Calculated properties

Calculations on BeNa2SiTeSe3 (P1) with GGA-PBEsol yield an energy of formation of -0.72 eV per atom.